Simulation summary

transition-state theory on optB88-vdW//r2SCAN+rVV10 predicts that the reaction [C6H5O]* + MoO2Cl2 → Cl* + [C6H5O]MoO2Cl* at a full inhibitor layer of phenol (bound by phenol → C6H5O* + ½ H2; 2.6 per nm²) on Mo(110) (clean surface) (1.54 nm² surface unit cell, gas-phase pressure of 10 Pa) (remark: not checked against measurements; from a constrained structure, not a true saddle; the product can fall back, so it assumes a further step that takes 1 s; the top may be a constrained point on the way into the layer; with estimated vibrations) has a log10 of the net rate per site in s⁻¹, ignoring competing reactions (250 °C) of -12.6, a log10 of the net rate per site in s⁻¹, ignoring competing reactions (400 °C) of -13.0 and a log10 of the net rate per site in s⁻¹, ignoring competing reactions (550 °C) of -13.2.
rev-vdW-DF2 predicts that HBr adsorbed on Si-terminated ZrSi2(021) (axes c < a < b) (remark: this method missed its lab check; some starts fell apart, so it may be short-lived) has an adsorption energy (negative if bound) of -0.33 eV.